First-principles data

crystal	symmetry	case	method	result
trigonal ordered Mg0.25Cd0.25Zn0.5S (11-20) surface	P3m1, #156	5.9 Å thick	PBEsol	mean nearest-neighbor separation 2.311 Å; slab thickness between the outermost nuclei 4.376 Å; minimum atomic pair distance r_min 2.237 Å
titanium dioxide(B)	-	(110) surface plane, 7.1 Å thick	PBEsol	mean nearest-neighbor separation 1.819 Å; slab thickness between the outermost nuclei 6.289 Å; minimum atomic pair distance r_min 1.754 Å
ilmenite lithium niobate (10-11) surface	-	17.3 Å thick	PBE	mean nearest-neighbor separation 1.915 Å; slab thickness between the outermost nuclei 16.66 Å; minimum atomic pair distance r_min 1.767 Å
trigonal Ni1 Se1 Te1 (11-20) surface	P3m1, #156	5.5 Å thick	PBEsol	mean nearest-neighbor separation 2.358 Å; slab thickness between the outermost nuclei 3.753 Å; minimum atomic pair distance r_min 2.293 Å
rutile WO2	P42/mnm	(001) surface, 4.0 Å film	PBEsol	mean nearest-neighbor separation 1.947 Å; slab thickness between the outermost nuclei 2.534 Å; minimum atomic pair distance r_min 1.942 Å
rhombohedral Ag1 Cu3 O2 (0001) surface	R-3m, #166	12.3 Å thick	PBE	mean nearest-neighbor separation 1.924 Å; slab thickness between the outermost nuclei 11.32 Å; minimum atomic pair distance r_min 1.825 Å
tetragonal Bi1 La4 Sb1 (100) surface	I4mm, #107	9.4 Å thick	PBE	mean nearest-neighbor separation 3.290 Å; slab thickness between the outermost nuclei 7.598 Å; minimum atomic pair distance r_min 3.217 Å
hexagonal Co6 Ge6 Ti1 (10-11) surface	P6/mmm, #191	11.4 Å thick	PBE	mean nearest-neighbor separation 2.402 Å; slab thickness between the outermost nuclei 10.27 Å; minimum atomic pair distance r_min 2.284 Å
rhombohedral Cl1 N1 Zn2	R3m, #160	atomically thin sheet, 1-layer slab	PBE+D3(BJ)	mean nearest-neighbor separation 2.052 Å; z_max − z_min of the atomic positions 3.488 Å; lattice parameter along the a axis 3.443 Å
rhombohedral Cs1 F1 La1 N1 (11-20) surface	R3m, #160	5.8 Å thick	PBE	mean nearest-neighbor separation 2.451 Å; slab thickness between the outermost nuclei 6.948 Å; minimum atomic pair distance r_min 2.203 Å
orthorhombic ordered NiGe0.5Si0.5 (100) surface	Pmn2_1, #31	8.5 Å thick	PBE	mean nearest-neighbor separation 2.296 Å; slab thickness between the outermost nuclei 6.896 Å; minimum atomic pair distance r_min 2.243 Å
chalcopyrite lithium gallium selenide (110) surface	-	4.2 Å thick	r²SCAN	mean nearest-neighbor separation 2.468 Å; slab thickness between the outermost nuclei 2.427 Å; minimum atomic pair distance r_min 2.431 Å
rhombohedral C1 N1 Nb1 Zr1 (11-20) surface	R3m, #160	4.8 Å thick	PBEsol	mean nearest-neighbor separation 2.151 Å; slab thickness between the outermost nuclei 3.240 Å; minimum atomic pair distance r_min 2.088 Å
orthorhombic Ag2 Cu1 Sn1 (100) surface	Pmn2_1, #31	9.2 Å thick	PBEsol	mean nearest-neighbor separation 2.770 Å; slab thickness between the outermost nuclei 7.124 Å; minimum atomic pair distance r_min 2.668 Å
tetragonal Cu1 Ni1 (110) surface	P4/mmm, #123	5.3 Å thick	PBEsol	mean nearest-neighbor separation 2.432 Å; slab thickness between the outermost nuclei 3.544 Å; minimum atomic pair distance r_min 2.381 Å
MoPt2-type VNi2 (100) surface	-	5.1 Å thick	PBE	mean nearest-neighbor separation 2.421 Å; slab thickness between the outermost nuclei 3.624 Å; minimum atomic pair distance r_min 2.404 Å
monoclinic Pd1 Si6 Sr2 Zn1 (010) surface	Cm, #8	4.4 Å thick	PBE	mean nearest-neighbor separation 2.605 Å; slab thickness between the outermost nuclei 2.569 Å; minimum atomic pair distance r_min 2.431 Å
rhombohedral Ag2 Br1 Cl4 Cu3 (11-20) surface	R3m, #160	3.9 Å thick	PBE	mean nearest-neighbor separation 2.336 Å; slab thickness between the outermost nuclei 2.951 Å; minimum atomic pair distance r_min 2.234 Å
NiAs-type VP	P63/mmc	(10-10) surface, 5.4 Å film	PBEsol	mean nearest-neighbor separation 2.333 Å; slab thickness between the outermost nuclei 4.608 Å; minimum atomic pair distance r_min 2.319 Å
Al1 Ga5 Se6	-	atomically thin sheet	PBE	mean nearest-neighbor separation 2.477 Å; z_max − z_min of the atomic positions 4.848 Å; lattice parameter along the a axis 6.603 Å; average distance from Ga to its 4 nearest neighbors 2.501 Å; average distance from Al to its 4 nearest neighbors 2.470 Å
orthorhombic ordered Mg0.5Zn0.5O (100) surface	Cmmm, #65	15.7 Å thick	PBE	mean nearest-neighbor separation 1.943 Å; slab thickness between the outermost nuclei 14.73 Å; minimum atomic pair distance r_min 1.911 Å
antimony selenide (Sb2Se3)	-	atomically thin sheet	PBEsol	mean nearest-neighbor separation 2.636 Å; z_max − z_min of the atomic positions 6.934 Å; lattice parameter along the a axis 3.932 Å; b-axis length 14.19 Å; mean nearest-neighbor distance d_NN(Se) 2.642 Å
TiNb3C2N2	P-6m2	(11-20) surface, 7.6 Å film	PBE	mean nearest-neighbor separation 2.089 Å; slab thickness between the outermost nuclei 6.138 Å; minimum atomic pair distance r_min 1.956 Å
Nb1 S3 Se4 Te1 W3	-	atomically thin sheet	r²SCAN	mean nearest-neighbor separation 2.483 Å; z_max − z_min of the atomic positions 3.620 Å; lattice parameter along the a axis 6.681 Å; b-axis length 6.685 Å; average distance from S to its 3 nearest neighbors 2.420 Å; average distance from Te to its 3 nearest neighbors 2.741 Å
monoclinic zirconia (010) surface	-	10.5 Å thick	PBE	mean nearest-neighbor separation 2.045 Å; slab thickness between the outermost nuclei 9.466 Å; minimum atomic pair distance r_min 1.928 Å
iridium monosilicide (IrSi)	-	thin (100)-oriented layer, around 8 angstroms thick, outermost silicon swapped out for aluminum	PBE	mean nearest-neighbor separation 2.427 Å; z_max − z_min of the atomic positions 7.593 Å; substituent–host nearest-neighbor distance in the film 2.493 Å
tetragonal Al4 Pd1 Zn1 (100) surface	I422, #97	12.4 Å thick	PBE	mean nearest-neighbor separation 2.568 Å; slab thickness between the outermost nuclei 10.63 Å; minimum atomic pair distance r_min 2.511 Å
trigonal ordered Mg0.25Zn0.75O (11-20) surface	P3m1, #156	4.9 Å thick	PBE	mean nearest-neighbor separation 1.922 Å; slab thickness between the outermost nuclei 3.325 Å; minimum atomic pair distance r_min 1.876 Å
zinc-blende gallium bismuthide (110) surface	F-43m, #216	6.7 Å thick	PBEsol	mean nearest-neighbor separation 2.737 Å; slab thickness between the outermost nuclei 5.013 Å; minimum atomic pair distance r_min 2.731 Å
monoclinic S4 Se2 Sn2 Ti1	Cm, #8	atomically thin sheet, 2-layer stack	PBE+D3(BJ)	mean nearest-neighbor separation 2.524 Å; z_max − z_min of the atomic positions 9.035 Å; average spacing between adjacent layers 5.859 Å
chalcopyrite GaP0.5As0.5 (110) surface	-	17.7 Å thick	PBEsol	mean nearest-neighbor separation 2.370 Å; slab thickness between the outermost nuclei 16.21 Å; minimum atomic pair distance r_min 2.318 Å
rhombohedral Fe1 Ni1 (10-10) surface	R-3m, #166	5.8 Å thick	PBE	mean nearest-neighbor separation 2.450 Å; slab thickness between the outermost nuclei 4.897 Å; minimum atomic pair distance r_min 2.434 Å